Compound & Symmetry & System & Method & Remark & Result \\
\hline
Ni$_{9}$In$_{2}$Sn & P4/mmm & - & PBEsol & - & near-E$_{F}$ spin polarization -19.49 %; maximum local spin moment 0.222 μB \\
NiAg$_{2}$Cu$_{5}$ & R3m & Ag-site Cd (next to 6 Ag and 6 Cu), 25% Cd-doped & r²SCAN & doubtful & near-E$_{F}$ spin polarization -26.01 %; total spin moment m$_{s}$ of the cell 0.740 μB; maximum local spin moment 0.437 μB \\